DFT results

| formula | space group | case | theory | result |
|---|---|---|---|---|
| CsTlAgTiF$_{6}$ | F$\bar{4}$3m | - | SevenNet-l3i5 (machine-learned potential) | cell volume per atom 21.8 Å³ per atom |
| silicon disulfide | P2$_{1}$/c | atomically thin sheet, 2 layers thick | PBE+D3 | conduction band minimum below the vacuum level 3.10 eV |